First-principles data

Task: estimate the HSE06 on r2SCAN+rVV10 geometries result for a freestanding (010)-oriented HfO$_{2}$ thin film 6 cation layers thick, cut from the ferroelectric orthorhombic Pca2_1 phase (top and bottom surfaces each with 2 NH replacing oxygen per 26 Å² cell, polar direction c) (remark: not checked against measurements; sensitive to the arrangement of H; the k-mesh can miss a band edge).
Answer: electron affinity measured from the bulk E$_{C}$ to the mean of the two surface vacuum levels 0.73 eV